compound; space group; theory; remark; result
SnGe3Se3Te; Cm; GGA-PBEsol; -; "shear modulus (Hill average) 25.32 GPa; Young's modulus (Hill average) 64.16 GPa; Poisson's ratio (Hill average) 0.267; longitudinal speed of sound in a polycrystal 3.629 km/s; transverse speed of sound in a polycrystal 2.046 km/s"
Au1 Nb5; P-1; SevenNet-0 (machine-learned potential); doubtful: it relaxed to a cell whose proportions differ from the given one's by over 8%; "shear modulus (Hill average) 15.29 GPa; Young's modulus (Hill average) 44.55 GPa; Poisson's ratio (Hill average) 0.457; longitudinal speed of sound in a polycrystal 4.396 km/s; transverse speed of sound in a polycrystal 1.237 km/s; elastic Debye temperature 159.3 K"